Computed values

Compound  Space group  Theory  Bulk modulus [GPa]
SnInZn2Pd4  P4/mmm  DFT-r2SCAN  146
C5H9NO2PbS  P2_1  r²SCAN+rVV10  21
TiGdNaO4  P4/nmm  DFT-r2SCAN  125
Ga10ZnLa2  I4/mmm  DFT-r2SCAN  73
Mg9CaSr2  R-3m  DFT-r2SCAN  30
Au2Pd3Sr  P6/mmm  DFT-r2SCAN  113
CrNi12Ge3  P4/mmm  DFT-r2SCAN  211
VO(HPO4)·2H2O  P21/c  r²SCAN+U+rVV10  39
In5Rh2La  Immm  DFT-r2SCAN  82
Pt6NiLa2B  R-3m  DFT-r2SCAN  156
TiCs2F6  Fm-3m  DFT-r2SCAN  17
ScMg2CBi  P4/mmm  DFT-r2SCAN  84
Y4Ru2Ag  R-3m  DFT-r2SCAN  85
InPtPdSc  F-43m  DFT-r2SCAN  146
Bi3ScTi3O12  Pc  DFT-r2SCAN  103
AlRh5Sc2B2  P4/mbm  DFT-r2SCAN  210
La5Se5S  C2/m  r²SCAN+rVV10  62
TiTa6Nb2  P-3m1  DFT-r2SCAN  185
InMg2AgSe4  Cm  r²SCAN+rVV10  47
BaF  R-3m  DFT-r2SCAN  32
V2Cu3Sb4  P63/mmc  DFT-r2SCAN  98
ZnAg3Y4  P4/mmm  DFT-r2SCAN  70
SnMgSc6  P4/mmm  DFT-r2SCAN  60
MnV2Si6  C222  DFT-r2SCAN  182